* 4H-SiC, Va_Si–C_Si center, at two h-type Si lattice sites, spin moment 1 μB in the +1 charge state and 0 μB in the 0 charge state: DFT-HSE06 (remark: the same atoms are lower as another defect; may be a broken-symmetry spin state; the spin is unsure) generalised configuration coordinate offset ΔQ between the +1 and 0 charge states 1.65 amu^½ Å, largest atom displacement on changing charge state, +1/0 0.29 Å
* beta-Si3N4 (P6_3/m, No. 176), Ti_Si–Mg_Si center, spin magnetic moments of 1 and 0 μB in charge states -1 and -2, respectively: DD-r2SCAN generalised configuration coordinate offset ΔQ between the -1 and -2 charge states 1.09 amu^½ Å, largest atom displacement on changing charge state, -1/-2 0.10 Å
* monoclinic HfO2 (P21/c), Si on Hf's site next to a vacancy of O, on the O site with 3 Hf neighbours at a mean 2.08 Å, net spin 1 μB at charge +1 and 0 μB at charge 0, in a metastable form at charge 0: DD-r2SCAN (remark: one charge is never the lowest (negative U)) generalised configuration coordinate offset ΔQ between the +1 and 0 charge states 3.65 amu^½ Å, largest atom displacement on changing charge state, +1/0 0.25 Å
* α-quartz SiO2 (P3221), C on O's site next to interstitial K, net spin 2 μB at charge +1 and 1 μB at charge 0, in a metastable form at charge +1: DFT-r2SCAN generalised configuration coordinate offset ΔQ between the +1 and 0 charge states 8.07 amu^½ Å, largest atom displacement on changing charge state, +1/0 1.13 Å
* monoclinic ZrO2 (P2_1/c, No. 14), C_i, spin-polarized, total moment 0 μB at charge state +4 and 1 μB at charge state +3, not the lowest-energy structure but a metastable one at charge state +3: DD-r2SCAN (remark: one charge is never the lowest (negative U)) generalised configuration coordinate offset ΔQ between the +4 and +3 charge states 2.38 amu^½ Å, largest atom displacement on changing charge state, +4/+3 0.28 Å
* c-Si, Pt_Si–B_Si center, spin magnetic moments of 0 and 1 μB in charge states +1 and 0, respectively: DFT-HSE06 generalised configuration coordinate offset ΔQ between the +1 and 0 charge states 1.32 amu^½ Å, largest atom displacement on changing charge state, +1/0 0.07 Å
* alpha-Al2O3 (R-3c), Ga on Al's site next to a vacancy of O, net spin 0 μB at charge +2 and 1 μB at charge +1, in a metastable form at charge +1: DFT-r2SCAN (remark: one charge is never the lowest (negative U)) generalised configuration coordinate offset ΔQ between the +2 and +1 charge states 1.94 amu^½ Å, largest atom displacement on changing charge state, +2/+1 0.17 Å
* InGaZnO4 (P2/m), Li on Zn's site next to interstitial F, with its cations ordered, net spin 3 μB at charge +1 and 2 μB at charge 0, in a metastable form at charge 0: DD-r2SCAN (remark: the same atoms are lower as another defect) generalised configuration coordinate offset ΔQ between the +1 and 0 charge states 3.67 amu^½ Å, largest atom displacement on changing charge state, +1/0 0.26 Å
* cubic Sc2O3, Va_O, spin magnetic moments of 1 and 0 μB in charge states +1 and 0, respectively: DD-r2SCAN generalised configuration coordinate offset ΔQ between the +1 and 0 charge states 1.47 amu^½ Å, largest atom displacement on changing charge state, +1/0 0.10 Å
* bixbyite In2O3, Va_O–N_O center, spin-polarized, total moment 0 μB at charge state +3 and 1 μB at charge state +2, not the lowest-energy structure but a metastable one at charge state +2: DD-r2SCAN (remark: one charge is never the lowest (negative U); the pair isn't bound at some charges) generalised configuration coordinate offset ΔQ between the +3 and +2 charge states 2.61 amu^½ Å, largest atom displacement on changing charge state, +3/+2 0.14 Å
* cubic Y2O3 (Ia-3), Sb on Y's site, on the Y site with 6 O neighbours at a mean 2.28 Å, net spin 1 μB at charge -1 and 0 μB at charge -2: DFT-r2SCAN (remark: one charge is never the lowest (negative U)) generalised configuration coordinate offset ΔQ between the -1 and -2 charge states 3.27 amu^½ Å, largest atom displacement on changing charge state, -1/-2 0.24 Å
* interstitial O near the interface of amorphous SiO2 on amorphous InGaZnO4, 1.8 Å into the amorphous SiO2 from interface 1, bonded to 2 Si at charge +2, bonded to 2 Si at charge -2: DFT-HSE06 (remark: one site in one model; a metastable level; includes a wider rearrangement of the stack; the defect moves or rebonds away from this site; not converged with the cell's size; this method missed its lab check; includes rebonding) mass-weighted structural difference between the equilibrium geometries in charge states +1 and 0 33.4 amu^½ Å